Randomly placed Cl atoms on N sites in ditungsten nitride in I4_1/amd, tetragonal (3.1 defects per 100 lattice sites, i.e. 9% of the N sublattice, static lattice, directionally averaged) was studied in LDA + Kubo-Greenwood on PBEsol geometries (remark: not checked against measurements; a cell changed shape, which a film might not allow), where its residual resistivity ρ_0 equals 87.8 μΩ-cm and its ratio of residual resistivity ρ_0 to defect content equals 28 μΩ cm per % of sites.
Randomly placed Si atoms on Pd sites in Pd2Si in P-62m (3.2 per 100 lattice sites, or 5% of the Pd sites, atoms at rest, averaged over directions) was studied in r2SCAN + Kubo-Greenwood on PBEsol geometries (remark: not checked against measurements; part may come from the host's own distortion; a cell changed shape, which a film might not allow), where its residual resistivity ρ_0 equals 113 μΩ-cm and its ratio of residual resistivity ρ_0 to defect content equals 36 μΩ cm per % of sites.
Within LDA + Kubo-Greenwood on PBEsol geometries, randomly placed Pd vacancies in PdAl in P2_13, cubic (6.2 defects per 100 lattice sites, i.e. 12% of the Pd sublattice, static lattice, directionally averaged) (remark: not checked against measurements) is found to have a residual resistivity ρ_0 of 48.3 μΩ-cm and a ratio of residual resistivity ρ_0 to defect content of 7.7 μΩ cm per % of sites.
Randomly placed Cl atoms on Cu sites in Cu in Fm-3m (2.9 per 100 lattice sites, atoms at rest, averaged over directions) was studied in PBEsol + Kubo-Greenwood (remark: not checked against measurements), where its residual resistivity ρ_0 equals 20.5 μΩ-cm and its ratio of residual resistivity ρ_0 to defect content equals 7.1 μΩ cm per % of sites.
Antisite disorder in niobium disilicide in P6_222, hexagonal (chemical long-range order 0.50 on a scale from 0 for random to 1 for ordered, stationary atoms, mean over directions) was studied in LDA + Kubo-Greenwood on PBEsol geometries (remark: not checked against measurements; the lattice partly rebuilt itself on relaxing; not fully relaxed), where its residual resistivity ρ_0 equals 198 μΩ-cm.
Within r2SCAN + Kubo-Greenwood on PBEsol geometries, amorphous Ti20Si80 (melt-quenched, atoms at rest) (remark: this method missed its lab check on glasses; such Si-rich glasses come out far too low; a learned potential made the glass) is found to have a residual resistivity ρ_0 of 146 μΩ-cm.
Randomly placed interstitial H atoms in elemental ruthenium in P6_3/mmc, hexagonal (mean over directions with stationary atoms, 3.1 defects for every 100 sites of the host lattice) was studied in r2SCAN + Kubo-Greenwood on PBEsol geometries (remark: not checked against measurements; may be somewhat high, as the method gives the perfect crystal a resistivity too), where its residual resistivity ρ_0 equals 1.2 μΩ-cm and its ratio of residual resistivity ρ_0 to defect content equals 0.38 μΩ cm per % of sites.
Within PBEsol + Kubo-Greenwood, randomly placed Ti atoms on Al sites in TiAl in P4/mmm (2.9 per 100 lattice sites, or 6% of the Al sites, atoms at rest, averaged over directions) (remark: not checked against measurements) is found to have a residual resistivity ρ_0 of 57.4 μΩ-cm and a ratio of residual resistivity ρ_0 to defect content of 20 μΩ cm per % of sites.
Within PBEsol + Kubo-Greenwood, randomly placed Cl atoms on C sites in WC in P-6m2 (11.8 per 100 lattice sites, or 24% of the C sites, atoms at rest, averaged over directions) (remark: not checked against measurements) is found to have a residual resistivity ρ_0 of 112 μΩ-cm and a ratio of residual resistivity ρ_0 to defect content of 9.5 μΩ cm per % of sites.
Randomly placed Al atoms on Ni sites in Ni2Al3 in P-3m1 (3.0 per 100 lattice sites, or 8% of the Ni sites, atoms at rest, averaged over directions) was studied in LDA + Kubo-Greenwood on PBEsol geometries (remark: not checked against measurements; the extrapolation to zero broadening is over 20% unsure), where its residual resistivity ρ_0 equals 15.3 μΩ-cm and its ratio of residual resistivity ρ_0 to defect content equals 5.1 μΩ cm per % of sites.
Within LDA + Kubo-Greenwood on PBEsol geometries, randomly placed Cl atoms on N sites in tantalum(III) nitride in Fm-3m, cubic (5.8 defects per 100 lattice sites, i.e. 12% of the N sublattice, static lattice, directionally averaged) (remark: not checked against measurements; the perfect host distorts too; part may come from the host's own distortion; the lattice partly rebuilt itself on relaxing; a cell changed shape, which a film might not allow) is found to have a residual resistivity ρ_0 of 189 μΩ-cm and a ratio of residual resistivity ρ_0 to defect content of 33 μΩ cm per % of sites.
Randomly placed Zr atoms on Al sites in Al3Zr in Pm-3m (5.8 per 100 lattice sites, or 8% of the Al sites, atoms at rest, averaged over directions) was studied in r2SCAN + Kubo-Greenwood on PBEsol geometries (remark: not checked against measurements), where its residual resistivity ρ_0 equals 101 μΩ-cm and its ratio of residual resistivity ρ_0 to defect content equals 18 μΩ cm per % of sites.